Calculated properties

Within r2SCAN meta-GGA, Al4AuPdY2 (#38) is found to have a bulk elastic modulus of 102 GPa.